{"compound": "Ge₂BiAsTe₅", "space_group": "No. 156", "method": "r2SCAN+rVV10", "directionally averaged hole effective mass (harmonic mean) [mₑ]": 0.046}
{"compound": "zinc-blende SnC", "method": "PET-MAD-S 1.6 (machine-learned potential)", "cell volume per atom [Å^3/atom]": 16.1}
{"compound": "InSc₂AlO₆", "space_group": "No. 146", "method": "PBEsol", "cell volume per atom [Å^3/atom]": 11.0}
{"compound": "B3 AlP", "system": "ε_[110] = +0.8%, uniaxial", "method": "B3LYP", "calculated Eg [eV]": 2.92, "measured": "unstrained AlP (F-43m): band gap 2.45 eV (300 K, indirect)"}